When a Ga_V center in wolframite-type InVO4 (1 in 4) is calculated with rev-vdW-DF2+U, the cell spin magnetic moment is 2 Bohr magnetons and the max. atomic spin moment ms is 0.518 Bohr magnetons. We ran SCAN+rVV10 on Sb substituting for Sn in CaLaAuSn (F-43m) (1 in 8) (remark: doubtful) and found that its cell spin magnetic moment is 0.013 Bohr magnetons and its max. atomic spin moment ms is 0.001 Bohr magnetons. We ran GGA-PBEsol on a neutral Va_Fe center (site 2 of 2) in LaFe2Si (R3m) (32-atom cell) (remark: doubtful) and found that its cell spin magnetic moment is 14.49 Bohr magnetons. We ran r²SCAN+rVV10 on a Se_Cl center (site 2 of 2) in Na2CaPbCl6 (R3) (1 in 18) and found that its cell spin magnetic moment is 1 Bohr magnetons and its max. atomic spin moment ms is 0.704 Bohr magnetons. We ran TASK on Sb substituting for Se (site 3 of 3) in K2TeSe3 (P21/c) (1 in 12) and found that its cell spin magnetic moment is 1 Bohr magnetons and its max. atomic spin moment ms is 0.142 Bohr magnetons. We ran r2SCAN meta-GGA on a Fe_Ag center in 2H delafossite AgAlO2 (1 in 8) and found that its cell spin magnetic moment is 3 Bohr magnetons and its max. atomic spin moment ms is 2.922 Bohr magnetons. When a N_O center (site 4 of 4) in TiSi3O8 (P2/m) (6.25% N) is calculated with r²SCAN+rVV10, the cell spin magnetic moment is 1 Bohr magnetons and the max. atomic spin moment ms is 0.599 Bohr magnetons. We ran r²SCAN+rVV10 on an Al_V center in TaVO5 (Pnma) (1 in 4) and found that its cell spin magnetic moment is 2 Bohr magnetons and its max. atomic spin moment ms is 0.262 Bohr magnetons. When Ta substituting for Al in ScAlO3 perovskite (Pnma) (12.5% Ta) is calculated with GGA-PBEsol, the cell spin magnetic moment is 2 Bohr magnetons and the max. atomic spin moment ms is 0.558 Bohr magnetons. We ran GGA-PBEsol on a Ti_Cu center in roquesite (CuInS2) (25% Ti) (remark: doubtful: the moment doesn't fit the electron count, so bands are partly filled on this k-mesh) and found that its cell spin magnetic moment is 1.356 Bohr magnetons and its max. atomic spin moment ms is 0.744 Bohr magnetons. We ran r2SCAN meta-GGA on a neutral Ni vacancy in AgNi2GaF8 (Cmmm) (24-atom cell) (remark: doubtful: two programs disagree under PBEsol) and found that its cell spin magnetic moment is 6 Bohr magnetons. When a S_F center in CsIF6 (R-3) (1 in 18) is calculated with GGA-PBEsol, the cell spin magnetic moment is 1 Bohr magnetons and the max. atomic spin moment ms is 0.220 Bohr magnetons. When a Gd_Mo center in tetragonal BaMoO4 (1 in 4) is calculated with PBEsol+SOC, the cell spin magnetic moment is 3.961 Bohr magnetons, the max. atomic spin moment ms is 6.479 Bohr magnetons and the magnitude of the largest atomic orbital magnetic moment is 0.099 Bohr magnetons. When a neutral Cd vacancy (site 1 of 4) in Cd4Zn2S5Te (Cm) (24-atom cell) is calculated with r²SCAN+D3(BJ)-ATM (remark: doubtful: the moment doesn't fit the electron count, so bands are partly filled on this k-mesh), the cell spin magnetic moment is 1 Bohr magnetons and the max. atomic spin moment ms is 0.217 Bohr magnetons. When a Sb_Si center in SiSSe (Cmmm) (1 in 8) is calculated with DFT-LDA (remark: doubtful), the cell spin magnetic moment is 0.001 Bohr magnetons and the max. atomic spin moment ms is 0.000 Bohr magnetons. When a Zn_Bi center in BiFeO3 (R-3) (1 in 8) is calculated with GGA-PBEsol, the cell spin magnetic moment is 1 Bohr magnetons and the max. atomic spin moment ms is 3.677 Bohr magnetons. When Li substituting for Hg in Cd5HgS3Se3 (P3m1) (1 in 4) is calculated with r²SCAN+rVV10 (remark: doubtful), the cell spin magnetic moment is 0.415 Bohr magnetons and the max. atomic spin moment ms is 0.079 Bohr magnetons. We ran OFR2 on Hg substituting for Al (site 3 of 3) in Sc2InAl3N6 (Pmm2) (1 in 12) and found that its cell spin magnetic moment is 1 Bohr magnetons and its max. atomic spin moment ms is 0.145 Bohr magnetons. We ran GGA-PBEsol on a neutral Va_In center (site 1 of 2) in CsYIn2Cl6 (R3) (30-atom cell) (remark: doubtful: the moment doesn't fit the electron count, so bands are partly filled on this k-mesh) and found that its cell spin magnetic moment is 0.778 Bohr magnetons and its max. atomic spin moment ms is 0.283 Bohr magnetons. When O substituting for F (next to 1 Ca and 2 V) in CaVF4 (I41md) (1 in 16) is calculated with r²SCAN+rVV10, the cell spin magnetic moment is 11 Bohr magnetons and the max. atomic spin moment ms is 2.399 Bohr magnetons. We ran rev-vdW-DF2 on a Ge_P center (next to 4 Ga) in Ga5AlP4Sb2 (Pmm2) (1 in 8) (remark: doubtful) and found that its cell spin magnetic moment is 0.116 Bohr magnetons and its max. atomic spin moment ms is 0.017 Bohr magnetons. When a Hg_Na center in CsKNa2Te2 (C2/m) (1 in 8) is calculated with HSE06 hybrid DFT (remark: doubtful), the cell spin magnetic moment is 0.500 Bohr magnetons and the max. atomic spin moment ms is 0.106 Bohr magnetons. We ran r²SCAN+rVV10 on a Pb_K center in RbKZnGe (Amm2) (1 in 8) (remark: doubtful: the moment doesn't fit the electron count, so bands are partly filled on this k-mesh) and found that its cell spin magnetic moment is 0.525 Bohr magnetons and its max. atomic spin moment ms is 0.176 Bohr magnetons. We ran r2SCAN meta-GGA on P substituting for O (site 1 of 5) in Ba2TiSnO6 (Pmm2) (1 in 24) and found that its cell spin magnetic moment is 1 Bohr magnetons and its max. atomic spin moment ms is 0.453 Bohr magnetons.